{"formula": "CsCl-type TiCo", "xc": "RPBE", "magnetization M [μ_B/atom]": 0.45}